Crystal & System & Functional & Remark & Morse estimate of the anharmonic vibrational wave number [cm^-1] \\
\hline
Q³ α-cristobalite SiO2(101) surface (4.9 SiOH nm⁻²) & band of the O-H stretch of weakly hydrogen-bonded OH bonded to Si (the higher in wavenumber of 2 such; one mode per cell) at the reacting site after the step O-Hf(C5H5)(OH)2* + H2O → O-Hf(OH)3* + CpH (earlier: HfCp(NMe2)3 binds at O-H and loses NMe2 as HNMe2, then H2O replaces the grafted group's NMe2 with OH, releasing HNMe2 (twice)), A_cell = 1.6 nm² & r2SCAN+rVV10 & such values missed their lab check in r2SCAN+rVV10; the product may have lower forms; rough for a hydrogen-bonded group & 3562 \\
β-Si3N4(0001) surface terminated with 6.0 NH2 and 6.0 NH per nm² & band of the antisymmetric N-H stretch of weakly hydrogen-bonded NH2 bonded to Si (3 modes per cell) at the reacting site before the step N-H* + SiPh(OMe)3 → N-SiPh(OMe)2* + MeOH, A_cell = 1.5 nm² & r2SCAN+rVV10 & such values missed their lab check in r2SCAN+rVV10; rough for a hydrogen-bonded group & 3441 \\